Computed values

Crystal  Space group  Functional  Result
Sn$_{4}$Zn$_{4}$Te$_{3}$Se$_{5}$  Cmm2, no. 35  r2SCAN+rVV10  lattice constant a 8.597 Å; lattice constant b 8.702 Å; lattice constant c 12.12 Å; density 5.545 g/cm³; mean distance to the nearest neighbour 2.683 Å
BaSrIn2Al2Te8  P422  PET-MAD-S 1.6 (machine-learned potential)  elastic constant C44 13.41 GPa; Poisson's ratio (Hill average) 0.259; longitudinal speed of sound in a polycrystal 2.905 km/s; transverse speed of sound in a polycrystal 1.658 km/s; elastic Debye temperature 165.1 K